Simulation summary

According to r²SCAN ΔSCF on r²SCAN+rVV10 geometries, a surface O atom (bonded to H and 2 Zn; accepting an H bond from N; 0.4 Å above the adsorbate-free surface's top heavy atom) beside intact adsorbed HNMe2 on hydroxylated w-ZnO(0001) with a bridging OH coverage of 5.6 nm⁻² (adsorbate coverage of 0.92 per nm²) (remark: the slab has an unscreened polarization field; a bond of the surface opens) has a core-hole screening contribution to the O 1s BE shift relative to the substrate signal of 1.04 eV.